Calculated properties

RuScZn (Imma, #74) | r2SCAN | 3d-projected electron count per Sc site in the occupied bands: 1.9 | normalized first moment of the occupied Sc 3d projected density of states about E<sub>F</sub>: -1.93 eV | 4d-projected electron count per Ru site in the occupied bands: 7.6 | normalized first moment of the occupied Ru 4d projected density of states about E<sub>F</sub>: -2.32 eV | 3d-projected electron count per Zn site in the occupied bands: 9.9 | normalized first moment of the occupied Zn 3d projected density of states about E<sub>F</sub>: -7.38 eV
CsHoS<sub>4</sub>Si (P2<sub>1</sub>2<sub>1</sub>2<sub>1</sub>, #19) | HSE06 (remark: 4f levels left out) | theoretical bandgap: 3.95 eV
GeSe<sub>2</sub>Zn (R3m, #160) | r²SCAN+rVV10 | minimum Zn–Se interatomic distance: 2.43 angstrom | minimum Ge–Se interatomic distance: 2.63 angstrom
TlFeUSe3 (Cmcm) | r²SCAN+rVV10 | mean Tl Bader volume: 29.7 Å^3 | mean Fe Bader volume: 13.9 Å^3 | mean U Bader volume: 20.7 Å^3 | mean Se Bader volume: 30.9 Å^3
Co<sub>6</sub>Fe<sub>5</sub>Ga (Immm, #71) | r2SCAN | cell volume per atom: 11.5 Å³ per atom
AuCaSi (Imm2, #44) | r2SCAN | 5d-projected electron count per Au site in the occupied bands: 9.7 | normalized first moment of the occupied Au 5d projected density of states about E<sub>F</sub>: -5.48 eV | 3p-projected electron count per Si site in the occupied bands: 3.5 | normalized first moment of the occupied Si 3p projected density of states about E<sub>F</sub>: -3.41 eV
Ga<sub>3</sub>PdV<sub>12</sub> (Pmmm, #47) | r2SCAN | vanadium 3d density of states at the Fermi energy per eV per vanadium atom: 1.18 | palladium 4d density of states at the Fermi energy per eV per palladium atom: 0.27 | gallium 4s density of states at the Fermi energy per eV per gallium atom: 0.021 | gallium 4p density of states at the Fermi energy per eV per gallium atom: 0.23
AlH<sub>8</sub>LiN<sub>4</sub> (P2<sub>1</sub>/c, #14) | r²SCAN+rVV10 shifted to the HSE06 gap | static index of refraction (electronic only): 1.58 | optical permittivity ε<sub>opt</sub>: 2.50 | refractive index at a wavelength of 589 nm: 1.60 | long-wavelength birefringence: 0.019 | Δn at 589 nm: 0.023 | V-number: 48
C<sub>2</sub>Ga<sub>2</sub>MoNb<sub>3</sub> (P3m1, #156) | r2SCAN | imaginary part of the dielectric constant due to interband transitions at 0.5 eV: 34 | imaginary part of the dielectric constant due to interband transitions at 0.75 eV: 35 | imaginary part of the dielectric constant due to interband transitions at 1 eV: 35 | imaginary part of the dielectric constant due to interband transitions at 1.25 eV: 32 | imaginary part of the dielectric constant due to interband transitions at 1.5 eV: 19 | imaginary part of the dielectric constant due to interband transitions at 2 eV: 17
Ba<sub>14</sub>CaN<sub>6</sub>Na<sub>21</sub> (C2/m, #12) | r2SCAN | average Bader charge of Na: -0.24 e | average Bader charge of Ba: 1.05 e | average Bader charge of Ca: 1.41 e | average Bader charge of N: -1.85 e
F<sub>10</sub>NpRb<sub>4</sub> (I4/m, #87) | r²SCAN+U | size of the spin moment per neptunium atom with spin-orbit interaction included: 1.15 Bohr magnetons | total spin mag. moment incl. SO coupling: 0.90 μB per formula unit
Hf<sub>2</sub>ScZr<sub>7</sub> (Immm, #71) | r2SCAN (remark: metallic, and in good metals electrons carry most of the heat) | bulk modulus divided by modulus of rigidity: 2.07 | longitudinal sound velocity v<sub>L</sub>: 4.50 km/s | transverse elastic wave velocity v<sub>t</sub>: 2.44 km/s | average acoustic velocity: 2.72 km/s | θ<sub>Debye</sub>: 284 K | minimum lattice thermal conductivity: 0.64 W/(m·K)